r2SCAN+rVV10 run on bare (100) face of TiN, inhibitor layer of acetylacetone (enol) (bound by Hacac → C5H7O2* + ½ H2), surface cell area 1.78 nm², 0.6 molecules nm⁻² (remark: its electronic state is in doubt) finished: mean surface-adsorbate O-Ti bond length = 2.01 Å, mean qB of the largest adsorbed fragment of each molecule = -0.79 e, difference in cell dipole moment, inhibited minus uninhibited surface (positive if its positive end points outward) = 0.08 e Å
r2SCAN+rVV10 run on a-TiO2 with a surface OH coverage of 4.1 per nm², full inhibitor layer of acetylacetone (enol) (bound by Hacac + OH* → C5H7O2* + H2O), surface cell area 1.46 nm², 2.0 molecules nm⁻² (remark: one patch of a glass that a learned potential made; sensitive to the site) finished: mean surface-adsorbate O-Ti bond length = 2.01 Å, mean qB of the largest adsorbed fragment of each molecule = -0.61 e, difference in cell dipole moment, inhibited minus uninhibited surface (positive if its positive end points outward) = 1.49 e Å